Simulation summary

When the neutral niobium vacancy (V(Nb)) in Mg₄NbPd₅ [P4/mmm, no. 123] (40-site supercell, all Δμ = 0 relative to the elemental phases) is calculated with LDA (remark: doubtful: it includes the strain energy of another functional's geometry), the defect formation energy is 2.35 eV.